First-principles data

LDA predicts that RuPd2Al3 (space group P4/mmm) has a density of states within about 0.4 eV of the Fermi level of 0.298 states/eV per atom.
r2SCAN gives RbCaCO3F (space group P-6m2) (on the lattice of RbSrCO3F) a static dielectric constant of 11.
As measured, GaP0.8As0.2 (alloy, F-43m) has a smallest direct gap of 2.44 eV (polycrystal, 1e+17 carriers per cm³, 300 K, electroreflectance). r2SCAN gives ordered GaP₀.₈As₀.₂ (space group R3m) a calculated smallest direct gap of 1.719 eV.
HSE06 gives SbTe2 (space group C2/m) a volume of 32 Å³/atom.